Computed values

Q: What does HSE06 on r2SCAN geometries give for an O atom (bonded to 2 In and 2 Zn at 2.00 to 2.25 Å) in amorphous InGaZnO4 (cooled at 3 K/ps) (defect-free, quenched sample 5) (remark: such values missed their lab check; a learned potential made the glass)?
A: The NQCC C_Q for ¹⁷O is 2.65 MHz.